Task: estimate the r²SCAN+rVV10 shifted to the HSE06 gap result for C24H20AsI [I-4].
Answer: refractive index n (λ → ∞) 1.88, ε_∞ 3.52, real refractive index (589 nm) 1.95, birefringence Δn at long wavelengths 0.080, double refraction for 589 nm light 0.102 and Abbe value 15